Formula & Space group & Functional & Bulk modulus [GPa] \\
\hline
Ca3 Pd2 Sr1 & C2/m & r2SCAN+rVV10 & 28 \\
TaW7 & Im-3m & r²SCAN & 309 \\